Computed values

According to HSE06, a W dopant on a Si site in 4H-silicon carbide (4H polytype, charge -1, spin 3/2, on the hexagonal site of Si, about C3v symmetry, nucleus: Si with 4 C at 1.85 to 1.90 Å, 3.13 Å from the atom with the most spin, mean of 3 alike) has an atomic spin population (Voronoi partitioning) of 0.035 electrons, a Ns↑ − Ns↓ in the atom's PAW sphere of 0.003 electrons, a l = 1 component of the spin population in the atom's PAW sphere of 0.008 electrons and a d contribution to the site's PAW-sphere spin magnetisation of 0.006 electrons.

At the PBEsol on HSE06 geometries level, interstitial O adjacent to substitutional S in silicon (charge +1, spin 1/2, about C1 symmetry, nucleus: Si with 4 Si at 2.35 to 2.36 Å, 5.78 Å from the atom with the most spin) shows an atomic spin population (Voronoi partitioning) of 0.017 electrons.

According to PBEsol on HSE06 geometries, a Cr dopant on a Hf site in monoclinic hafnium oxide (charge -2, spin 2, about C1 symmetry, nucleus: Hf with 7 O at 2.04 to 2.28 Å, 3.48 Å from the atom with the most spin, mean of 2 alike) has an atomic spin population (Voronoi partitioning) of 0.008 electrons.

According to DD-PBE0 on HSE06 geometries, a Mn dopant on a Si site in beta-silicon nitride (charge -2, spin 5/2, about Cs symmetry, nucleus: Si with 4 N at 1.65 to 1.76 Å, 3.04 Å from the atom with the most spin, mean of 2 alike) has an atomic spin population (Voronoi partitioning) of 0.014 electrons.